First-principles data

* MoO2I2* → MoO2I* + I* on Mo(321) already carrying 16.2 × 10¹⁴ B adatoms/cm², in-plane cell area 1.11 nm²: rev-vdW-DF2 (remark: this method missed its lab check on clean surfaces' barriers; it may split as it lands; the search may have missed a lower arrangement of the layer; no saddle was found on the path) energy of the proposed path's top above the adsorbed reactant 0.15 eV